First-principles data

crystal; system; method; result
transition state for gas-phase oxidative addition of CH₃OH to RuCl₂(CO)₂ to give RuH(CH₃O)Cl₂(CO)₂; on the singlet potential energy surface; ωB97X-D3(BJ); "bond-breaking O···H distance 1.58 Å; Mayer bond order for the O-H bond being cleaved 0.22; forming Ru–O bond length 1.97 Å; Mayer bond index for the forming Ru-O bond 0.62; forming Ru–H bond length 1.58 Å; Mayer bond index for the forming Ru-H bond 0.66"
gas-phase abstraction Rh(EtCp)(cod) + OH → Rh(cyclo[C(CH2CH2)CHCHCHCH])(cod) + H2O; cod: 1,5-cyclooctadiene; ωB97X-D3(BJ); "new O–H bond length in the second product 0.96 Å; Mayer's bond order for the new oxygen-hydrogen bond in the second-listed product 1.00; net charge on O in the second product from Hirshfeld population analysis -0.33 e"